[DFT (PBEsol)] CASN (CaAlSiN3) [No. 9]: E_f = -1.4 eV/atom